{"formula": "Bi4V2O11", "sg": "P-1, triclinic", "case": "Eu_Bi defect, crystallographic site 2i, (x, y, z) = (0.25, 0.47, 0.66)", "xc": "r2SCAN with HSE06 band edges", "acceptor level (−/0) above Ev [eV]": 2.22, "acceptor level (−/0) below Ec [eV]": 1.08}
{"formula": "TaRuAs(111)", "sg": "F-43m, cubic", "case": "outermost layer Ta, subsurface Ru, from the bulk band edges", "xc": "r²SCAN", "ionization potential (IP) [eV]": 4.13}
{"formula": "PtOF2", "sg": "Pca21, orthorhombic", "case": "Cl_O defect, reservoirs: phases into which the host would decompose", "xc": "r2SCAN+rVV10 with HSE06 band edges", "remark": "further charges may be stable", "defect formation energy at the valence band maximum (q = +1) [eV]": 1.36, "defect formation energy at the valence band maximum (q = 0) [eV]": 2.92, "defect formation energy at the valence band maximum (q = -1) [eV]": 5.64}
{"formula": "Y4ScRh5(100)", "sg": "P4/mmm, tetragonal", "case": "outermost layer Y4Sc, subsurface 5 Rh and, on the other side, outermost layer 5 Rh, subsurface Y4Sc", "xc": "r²SCAN", "averaged surface energy E_surf [J m⁻²]": 2.01, "mean tensile surface stress averaged over in-plane directions [N/m]": -0.3}